Calculated properties

HSE06 + one-dimensional multiphonon theory predicts that Hg on Hf's site in monoclinic HfO2 [P21/c] (net spin 1 μB at charge -1 and 0 μB at charge -2) (remark: the host also self-traps holes; other routes probably dominate; near or past the s-wave limit, so it only shows fast capture; depends on where the coupling is taken; such values missed their lab check badly, and real capture can be far faster) has a hole capture cross section by direct multiphonon emission at room temperature for the defect in charge state -2 of 1.8e-15 cm², a hole capture cross section by direct multiphonon emission at 150 K for the defect in charge state -2 of 2.1e-15 cm², a hole capture cross section by direct multiphonon emission at 450 K for the defect in charge state -2 of 2.1e-15 cm², a hole capture coefficient C_p at room temperature by direct multiphonon capture, initial charge state -2 of 1.2e-08 cm³/s and an activation energy of the hole capture cross section near 300 K for charge state -2 of 0.00 eV.
HISS + one-dimensional multiphonon theory with HSE06 coupling gives a substitutional Te atom next to a substitutional Au atom in diamond cubic silicon [Fd-3m] (net spin 1 μB at charge 0 and 0 μB at charge -1) (remark: such values missed their lab check badly, and real capture can be far faster) an electron capture cross section by direct multiphonon emission at room temperature for the defect in charge state 0 of 1.1e-15 cm².
HSE06 + one-dimensional multiphonon theory predicts that Pd on Si's site in 4H-SiC [P63mc] (on the hexagonal site of Si, net spin 2 μB at charge 0 and 3 μB at charge -1) (remark: other routes probably dominate; such values missed their lab check badly, and real capture can be far faster) has an electron capture cross section by direct multiphonon emission at room temperature for the defect in charge state 0 of 1.2e-22 cm², an electron capture cross section by direct multiphonon emission at 150 K for the defect in charge state 0 of 8.2e-23 cm², an electron capture cross section by direct multiphonon emission at 450 K for the defect in charge state 0 of 3.2e-22 cm², an electron capture coefficient C_n at room temperature by direct multiphonon capture, initial charge state 0 of 2.4e-15 cm³/s and an activation energy of the electron capture cross-section near 300 K, charge state 0 of 0.04 eV.
HISS + one-dimensional multiphonon theory with HSE06 coupling gives substitutional Ge on the N site in alpha-gallium nitride (net spin 2 μB at charge +1 and 1 μB at charge 0) (remark: the carrier changes its orbital on the way; from an extrapolated curve; such values missed their lab check badly, and real capture can be far faster) a hole capture cross section by direct multiphonon emission at room temperature for the defect in charge state 0 of 5e-19 cm².
HSE06 + one-dimensional multiphonon theory predicts that an O vacancy defect next to an In vacancy defect in IGZO [P2/m] (with its cations ordered, on the In site with 6 O neighbours at a mean 2.19 Å and the O site with 3 In + 1 Zn neighbours at a mean 2.12 Å, net spin 1 μB at charge 0 and 0 μB at charge -1) (remark: such values missed their lab check badly, and real capture can be far faster) has an electron capture cross section by direct multiphonon emission at room temperature for the defect in charge state 0 of 3.5e-17 cm², an electron capture cross section by direct multiphonon emission at 150 K for the defect in charge state 0 of 1.5e-17 cm², an electron capture cross section by direct multiphonon emission at 450 K for the defect in charge state 0 of 5.9e-17 cm², an electron capture coefficient C_n at room temperature by direct multiphonon capture, initial charge state 0 of 8.2e-10 cm³/s and an activation energy of the electron capture cross-section near 300 K, charge state 0 of 0.04 eV.
r2SCAN + one-dimensional multiphonon theory with HSE06 coupling gives substitutional As on the N site in beta-silicon nitride [P63/m] (on the N site with 3 Si neighbours at a mean 1.73 Å, net spin 0 μB at charge +2 and 1 μB at charge +1) (remark: one charge is never the lowest (negative U); depends on where the coupling is taken; such values missed their lab check badly, and real capture can be far faster) a hole capture cross section by direct multiphonon emission at room temperature for the defect in charge state +1 of 5.5e-18 cm².
DD-r2SCAN + one-dimensional multiphonon theory with HSE06 coupling gives substitutional Os on the Si site in low quartz (silica) (net spin 3 μB at charge -1 and 2 μB at charge -2, in a metastable form at charge -2) (remark: the repulsion is overstated; depends on where the coupling is taken; such values missed their lab check badly, and real capture can be far faster) an electron capture cross section by direct multiphonon emission at room temperature for the defect in charge state -1 of 1.8e-20 cm².